HSE06 run on silicon, Sb–N defect pair (Sb_Si–N_i), charge +1, spin 1/2, about Cs symmetry, nucleus: Si with 1 N at 1.77 Å and 3 Si at 2.33 to 2.44 Å, 3.04 Å from the atom with the most spin (remark: sensitive to the k-mesh; the isotropic part lacks core polarization) finished: eigenvalue of A(²⁹Si) closest to zero = -49.2 MHz, ²⁹Si hyperfine parameter A2 (principal values ordered by magnitude) = -50.1 MHz, silicon-29 hyperfine interaction along the principal axis of strongest coupling = -55.1 MHz